* Lu/Ge(110) Schottky junction: r²SCAN interfacial energy -3.81 J/m^2
* TaSi₂/AlSb(110) Schottky junction: r²SCAN interfacial energy 1.60 J/m^2
* Ir₂Si/Si(111) Schottky junction: r²SCAN interfacial energy 0.0502 J/m^2
* Pt2Ge on InAlAs2(110): r²SCAN interfacial energy 0.358 J/m^2
* Rh/InGaAs₂(001) Schottky junction: r²SCAN interfacial energy 0.0860 J/m^2
* TiSi/BeTe(110) Schottky junction: r²SCAN interfacial energy 0.951 J/m^2
* Zr₅Si₃/ZnTe(110) Schottky junction: r²SCAN interfacial energy 0.835 J/m^2
* WSi2 on Si(110): r²SCAN interfacial energy 1.68 J/m^2
* ZrN/Ga₂AsSb(001) Schottky junction: r²SCAN interfacial energy 1.28 J/m^2
* Sm/GaP(110) Schottky junction: r²SCAN interfacial energy -2.55 J/m^2
* HfSi/AlSb(001) Schottky junction: r²SCAN interfacial energy 1.34 J/m^2
* Cd/CdS(0001) Schottky junction: r²SCAN interfacial energy 0.285 J/m^2